- bare diamond(100), with symmetric dimers (2×1), surface C atom (bonded to 3 C, and to N of the adsorbate; 0.1 Å above the adsorbate-free surface's top heavy atom) beside reacted Hf(NMe2)4 (split into C8H23HfN4 (on C) and H (on C)), coverage 0.99 per nm²: HSE06 ΔSCF on r2SCAN+rVV10 geometries (remark: its lab check passed, but had no case like this; other products may be lower) core-level C 1s binding energy (from the vacuum level of the adsorbate-free surface, calibrated to one measured line) 291.23 eV, core-level C 1s binding-energy shift (relative to the substrate's own line) 0.23 eV
- pristine monoclinic HfO2(-111), C atom (bonded to 2 H and 2 C; one of 2 alike) of intact adsorbed BuSH, coverage 0.76 per nm²: PBEsol ΔSCF on r2SCAN+rVV10 geometries (remark: its lab check passed, but had no case like this) core-level C 1s binding energy (from the vacuum level of the adsorbate-free surface, calibrated to one measured line) 289.95 eV
- Si0.5Ge0.5(100) with every Si–Ge dimer saturated by OH (on Si) and H (on Ge), adjacent dimers in a row oppositely oriented, C atom (in C5H2F6O2; bonded to O and 2 C, and to Ge of the surface) of reacted hexafluoroacetylacetone (enol) (inserted into a surface Ge-Si bond), coverage 0.82 per nm²: r2SCAN ΔSCF on r2SCAN+rVV10 geometries (remark: its lab check passed, but had no case like this; one random arrangement of the alloy; other products may be lower) core-level C 1s binding energy (from the vacuum level of the adsorbate-free surface, calibrated to one measured line) 291.16 eV
- am-SiO2 with a surface OH concentration of 4.1 per nm², C atom (in a molecule with no bond to the surface; bonded to 3 H and Si; one of 2 alike) of intact adsorbed SiMe2Cl2, coverage 0.69 per nm²: r2SCAN ΔSCF on r2SCAN+rVV10 geometries (remark: its lab check passed, but had no case like this; one small patch, and a learned potential made the glass; the surface is metastable, as it has a lower form) core-level C 1s binding energy (from the vacuum level of the adsorbate-free surface, calibrated to one measured line) 289.93 eV
- hydroxylated anatase TiO2 (001) facet with 4.7 singly coordinated OH groups per nm², C atom (in C2H4O; bonded to 3 H and C) of reacted MeCHO (turned into C2H5O2 (with OH from the slab, on Ti)), coverage 0.78 per nm²: PBEsol ΔSCF on r2SCAN+rVV10 geometries (remark: the real surface's full reconstruction is left out; other products may be lower) core-level C 1s binding energy (from the vacuum level of the adsorbate-free surface, calibrated to one measured line) 290.11 eV
- bare Pt(111), C atom (in C6H18N3Ti; bonded to 3 H and N; one of 6 alike) of the adsorbed product of the step Ti(NMe2)4 → Ti(NMe2)3* + NMe2*, coverage 0.94 per nm²: RPBE ΔSCF on r2SCAN+rVV10 geometries (remark: its lab check passed, but had no case like this; the program warned about the relaxation's electronic state; the product may have lower forms) core-level C 1s binding energy (from the Fermi level, calibrated to one measured line) 285.22 eV
- Ru(0001)-p(2×2)-O (θ = 1/4, hcp sites), C atom (in C13H17HfO; bonded to 3 H and C; 3.1 Å above the adsorbate-free surface's top heavy atom) of reacted Hf(MeCp)2Me(OMe) (split into C13H17HfO (on O) and CH3 (on Ru)), coverage 0.57 per nm²: r2SCAN ΔSCF on r2SCAN+rVV10 geometries (remark: its lab check passed, but had no case like this; other products may be lower) core-level C 1s binding energy (from the Fermi level, calibrated to one measured line) 284.99 eV
- bare, unpassivated (110) InP, C atom (bonded to 3 H and Si; one of 6 alike) of intact adsorbed SiMe3(NHSiMe3), coverage 0.68 per nm²: r2SCAN ΔSCF on r2SCAN+rVV10 geometries (remark: its lab check passed, but had no case like this) core-level C 1s binding energy (from the vacuum level of the adsorbate-free surface, calibrated to one measured line) 289.64 eV
- Si-terminated bare CoSi2(111) surface (outermost trilayer Si-Co-Si), C atom (bonded to 3 H and N; one of 2 alike) of intact adsorbed SiH3(NMe2), coverage 0.91 per nm²: r2SCAN ΔSCF on r2SCAN+rVV10 geometries (remark: its lab check passed, but had no case like this; at best metastable, as a reacted form is lower) core-level C 1s binding energy (from the Fermi level, calibrated to one measured line) 285.77 eV
- monoclinic ZrO2(-111) hydroxylated to 4.5 bridged OH groups/nm², C atom (bonded to 3 H and C; one of 4 alike) of intact adsorbed SiH2(NEt2)2, coverage 0.75 per nm²: HSE06 ΔSCF on r2SCAN+rVV10 geometries (remark: its lab check passed, but had no case like this; a bond of the surface opens) core-level C 1s binding energy (from the vacuum level of the adsorbate-free surface, calibrated to one measured line) 289.59 eV
- bare (111)-oriented copper surface, C atom (bonded to 3 H and N; one of 2 alike) of intact adsorbed AlH3(NEtMe2), coverage 1.14 per nm²: RPBE ΔSCF on r2SCAN+rVV10 geometries (remark: its lab check passed, but had no case like this; at best metastable, as a reacted form is lower; the hole is probably overscreened in this small cell; a charge-transfer final state, so the main line may lie higher) core-level C 1s binding energy (from the Fermi level, calibrated to one measured line) 287.04 eV
- bare, unpassivated (111) Cu2O, C atom (in C5HF6O2; bonded to H and 2 C) of reacted hexafluoroacetylacetone (enol) (split into C5HF6O2 (on Cu) and H (on O)), coverage 0.81 per nm²: PBEsol ΔSCF on r2SCAN+rVV10 geometries (remark: its lab check passed, but had no case like this; another termination may be more stable; the surface is metastable, as it has a lower form; includes a rearrangement of the slab; other products may be lower; less sure, as electrons probably drifted into a level that the hole pulls down) core-level C 1s binding energy (from the vacuum level of the adsorbate-free surface, calibrated to one measured line) 289.75 eV
- bare (110)-oriented tungsten surface, C atom (in CO; bonded to O, and to 2 W of the surface) of the adsorbed product of the step Co(C5H5)(CO)* → Co(C5H5)* + CO* (earlier: CoCp(CO)2 dissociates at its bond to CO), coverage 0.88 per nm²: RPBE ΔSCF on r2SCAN+rVV10 geometries (remark: its lab check passed, but had no case like this; the product may have lower forms) core-level C 1s binding energy (from the Fermi level, calibrated to one measured line) 284.93 eV
- clean surface of InGaZnO4 in the amorphous phase, C atom (in a molecule with no bond to the surface; bonded to 2 F and 2 C; one of 4 alike) of intact adsorbed octafluorocyclobutane, coverage 0.86 per nm²: HSE06 ΔSCF on r2SCAN+rVV10 geometries (remark: its lab check passed, but had no case like this; one small patch, and a learned potential made the glass) core-level C 1s binding energy (from the vacuum level of the adsorbate-free surface, calibrated to one measured line) 296.68 eV
- clean β-Si3N4(0001) surface, C atom (bonded to 3 H and C; C-C 1.51 Å) of intact adsorbed GaEt3, coverage 0.67 per nm²: PBEsol ΔSCF on r2SCAN+rVV10 geometries (remark: its lab check passed, but had no case like this; the surface is metastable, as it has a lower form; partly dissociated, with a bond stretched by over 18%; at best metastable, as a reacted form is lower) core-level C 1s binding energy (from the vacuum level of the adsorbate-free surface, calibrated to one measured line) 291.17 eV
- bare Pnma-NiSi(010) (shortest cell edge along b), C atom (bonded to H and 2 C; one of 2 alike) of intact adsorbed CoCp2, coverage 0.89 per nm²: r2SCAN ΔSCF on r2SCAN+rVV10 geometries (remark: its lab check passed, but had no case like this; the thin slab distorts; the surface is metastable, as it has a lower form; partly dissociated, with a bond stretched by over 18%; a bond of the surface opens) core-level C 1s binding energy (from the Fermi level, calibrated to one measured line) 284.18 eV